{"compound": "polar o-phase (Pca21) ZrO₂ (010) film with 6 layers of metal ions and vacuum on both sides", "system": "lanthanum substituted for zirconium in the second cation layer, 2 La and 1 oxygen vacancy per 54 Å² (2×1) cell, bare surfaces, polar axis along c", "method": "r2SCAN+rVV10", "remark": "not checked against measurements", "mean effective co-ordination number of lanthanum": 7.0, "average bond length around lanthanum [Å]": 2.430, "average Bader charge on the lanthanum atoms [e]": 2.16, "distance between the two closest La atoms [Å]": 3.63, "shortest La–vacancy distance d(La–V_O) [Å]": 2.22, "average change in bond vectors far from the dopants [Å]": 0.04}